DFT results

a-SiO₂ surface at a coverage of 4.1 OH/nm², band of the O-H stretch of hydrogen-bonded OH bonded to Si (the higher in wavenumber of 2 such; 2 modes per cell) at the reacting site before the step O-H* + (O)2Hf(C5H5)(NMe2)* → (O)3Hf(C5H5)* + HNMe2 (earlier: HfCp(NMe2)3 binds at O-H and loses NMe2 as HNMe2, then the grafted group loses NMe2 as HNMe2 to another O-H), supercell cross-section 1.5 nm² / r2SCAN+rVV10 (remark: not checked against measurements; one small patch, and a learned potential made the glass) / IR intensity per cell with the field normal to the surface 25 km/mol